{"formula": "ordered HfSe₀.₂₅S₀.₇₅Te", "case": "sheet, under an in-plane biaxial strain of +1%", "xc": "PBEsol", "remark": "doubtful", "DOS within ~0.2 eV of EF [states/eV per atom]": 0.165}
{"formula": "Mn2NiAuSb2", "sg": "R3m", "xc": "PBE", "mean atomic volume [Å³ per atom]": 19.7}